{"compound": "In₂PtI₆", "space_group": "Fm-3m, #225", "method": "r2SCAN+rVV10", "net magnetization [μB per atom]": 0.00}
{"compound": "Li₇CBr₃", "space_group": "P6/mmm, #191", "method": "r2SCAN+rVV10", "net magnetization [μB per atom]": 0.00}
{"compound": "LuHBr", "space_group": "R-3m, #166", "method": "r2SCAN+rVV10", "net magnetization [μB per atom]": 0.00}
{"compound": "HfCdBi₂O₆", "space_group": "Pc, #7", "method": "HSE06", "net magnetization [μB per atom]": 0.00}
{"compound": "Ta₂PbO₆", "space_group": "P-31m, #162", "method": "r2SCAN+rVV10", "net magnetization [μB per atom]": 0.00}
{"compound": "Pd₄S", "space_group": "P-42₁c, #114", "method": "r2SCAN+rVV10", "net magnetization [μB per atom]": 0.00}
{"compound": "SnPb₂F₆", "space_group": "P2/c, #13", "method": "r2SCAN+rVV10", "net magnetization [μB per atom]": 0.00}
{"compound": "Sc2TcCu", "space_group": "P4/mmm", "method": "r²SCAN", "net magnetization [μB per atom]": 0.00}